monoclinic zirconia, Sb$_{Zr}$ defect
functional: r2SCAN
distance from the Sb atom to its nearest neighbour, O (charge +1): 1.98 Å
displacement of the Sb atom from the lattice site (charge +1): 0.09 Å
distance from the Sb atom to its nearest neighbour, O (charge -1): 2.05 Å
displacement of the Sb atom from the lattice site (charge -1): 0.15 Å